Calculated properties

We ran GGA-PBEsol on ordered Cd0.75Hg0.25S0.5Se0.5 [Pmm2, #25] (biaxially strained by +1.5% in the (100) plane) and found that its length of lattice vector a is 4.158 Å, its unit-cell parameter b is 4.286 Å, its unit-cell parameter c is 12.07 Å, its D_calc is 5.864 g/cc, its mean distance to the closest neighbouring atom is 2.579 Å and its shortest Hg–X distance (X in the first shell) is 2.577 Å.

We ran GGA-PBE on ordered K0.5Na0.5TaO3 [P4/mmm, #123] (biaxially strained by +1.2% in the (110) plane) and found that its length of lattice vector a is 4.012 Å, its unit-cell parameter c is 8.102 Å, its D_calc is 6.621 g/cc, its mean distance to the closest neighbouring atom is 2.170 Å, its shortest O–X distance (X in the first shell) is 2.005 Å and its longest O bond length in the first coordination shell is 2.047 Å.

We ran GGA-PBEsol on zinc-blende GaAs [F-43m] (at 3 GPa) (remark: doubtful) and found that its length of lattice vector a is 5.617 Å and its mean distance to the closest neighbouring atom is 2.432 Å. Experimentally, GaAs (zincblende, F-43m) at ambient pressure has a = 5.653 Å (table headed low temperature).

When Hg3Cu2Pt3 [P4mm, #99] is calculated with GGA-PBEsol, the length of lattice vector a is 4.059 Å, the unit-cell parameter c is 7.876 Å, the D_calc is 16.82 g/cc, the mean distance to the closest neighbouring atom is 2.720 Å, the shortest Hg–X distance (X in the first shell) is 2.804 Å and the longest Hg bond length in the first coordination shell is 3.132 Å.

We ran GGA-PBE on GaLiSe2 [R3m, #160] and found that its length of lattice vector a is 4.055 Å, its unit-cell parameter c is 20.38 Å, its D_calc is 4.026 g/cc, its mean distance to the closest neighbouring atom is 2.411 Å, its shortest Ga–X distance (X in the first shell) is 2.317 Å and its longest Ga bond length in the first coordination shell is 2.580 Å. As measured, GaLiSe2 (Pna21) has a density of 4.24 g/cm³ (single crystal, calculated from X-ray cell).

We ran PBE+D3(BJ) on ordered W0.5Mo0.5S1.5Se0.5 [P3m1, #156] (biaxially strained by +0.8% in the (0001) plane) and found that its length of lattice vector a is 3.208 Å, its unit-cell parameter c is 24.44 Å, its D_calc is 6.935 g/cc, its mean distance to the closest neighbouring atom is 2.431 Å, its shortest W–X distance (X in the first shell) is 2.411 Å and its longest W bond length in the first coordination shell is 2.531 Å.

When Ca2F3Cl [R3m, #160] (pressure: 2 GPa) is calculated with GGA-PBE, the length of lattice vector a is 3.861 Å, the unit-cell parameter c is 23.35 Å, the D_calc is 2.853 g/cc, the mean distance to the closest neighbouring atom is 2.363 Å, the shortest Ca–X distance (X in the first shell) is 2.245 Å and the longest Ca bond length in the first coordination shell is 2.529 Å.

When ordered Mg0.5Zn0.5S0.5Se0.5 [P3m1, #156] is calculated with GGA-PBE, the length of lattice vector a is 4.033 Å, the unit-cell parameter c is 6.640 Å, the D_calc is 3.563 g/cc, the mean distance to the closest neighbouring atom is 2.454 Å, the shortest S–X distance (X in the first shell) is 2.434 Å and the longest S bond length in the first coordination shell is 2.469 Å.

When ordered LiTa0.5Nb0.5O3 [R-3, #148] (biaxially strained by +3% in the (0001) plane) is calculated with GGA-PBE, the length of lattice vector a is 5.367 Å, the unit-cell parameter c is 13.58 Å, the D_calc is 5.646 g/cc, the mean distance to the closest neighbouring atom is 2.026 Å, the shortest Ta–X distance (X in the first shell) is 2.008 Å and the longest Ta bond length in the first coordination shell is 2.008 Å.

When a sheet of MoTe2 is calculated with DFT-LDA, the length of lattice vector a is 3.455 Å, the mean distance to the closest neighbouring atom is 2.681 Å and the distance between the outermost atomic planes is 3.583 Å.

We ran GGA-PBEsol on CrBaSb2 [I4/mmm, #139] (uniaxial strain ∥ [001]: -0.8%) and found that its length of lattice vector a is 4.335 Å, its unit-cell parameter c is 24.44 Å, its D_calc is 6.261 g/cc, its mean distance to the closest neighbouring atom is 2.986 Å, its shortest Sb–X distance (X in the first shell) is 2.695 Å and its longest Sb bond length in the first coordination shell is 3.065 Å.

We ran GGA-PBEsol on NbZrSi2 [Pmmm, #47] and found that its length of lattice vector a is 3.706 Å, its unit-cell parameter b is 3.808 Å, its unit-cell parameter c is 4.663 Å, its D_calc is 6.064 g/cc and its mean distance to the closest neighbouring atom is 2.657 Å.

When HfNb3O8 [Immm] (at 6 GPa) is calculated with r2SCAN meta-GGA, the length of lattice vector a is 6.010 Å, the unit-cell parameter b is 6.763 Å, the unit-cell parameter c is 6.912 Å, the D_calc is 6.918 g/cc, the mean distance to the closest neighbouring atom is 2.004 Å and the shortest Hf–X distance (X in the first shell) is 2.076 Å.

When FePO3 [R3m, #160] is calculated with GGA-PBEsol, the length of lattice vector a is 5.434 Å, the unit-cell parameter c is 7.355 Å, the D_calc is 3.571 g/cc, the mean distance to the closest neighbouring atom is 1.706 Å, the shortest Fe–X distance (X in the first shell) is 1.900 Å and the longest Fe bond length in the first coordination shell is 1.900 Å.

We ran GGA-PBEsol on LiDyPd4 [F-43m] and found that its length of lattice vector a is 7.443 Å, its D_calc is 9.587 g/cc, its mean distance to the closest neighbouring atom is 2.778 Å, its shortest Pd–X distance (X in the first shell) is 2.625 Å and its longest Pd bond length in the first coordination shell is 2.638 Å.

When B2 AlRh (pressure: 6 GPa) is calculated with r2SCAN meta-GGA, the length of lattice vector a is 2.952 Å, the D_calc is 8.386 g/cc, the mean distance to the closest neighbouring atom is 2.556 Å, the shortest Rh–X distance (X in the first shell) is 2.556 Å, the longest Rh bond length in the first coordination shell is 2.556 Å and the (V − V_0)/V_0 is -2.587 %. Experiment gives AlRh (B2, Pm-3m) at ambient pressure a = 2.981 Å. Experiment gives AlRh (Pm-3m) at ambient pressure a density of 8.1 g/cm³ (X-ray).